First-principles data

LiTl₂InCl₆ in I4/m, #87; perturbation theory for the dielectric response (r²SCAN); electronic permittivity behind the polarons: 3.68
ZnAl₂O₄ spinel; r2SCAN; electronic permittivity behind the polarons: 3.22; static permittivity behind the polarons: 8.6; mean energy of the longitudinal polar phonons: 93 meV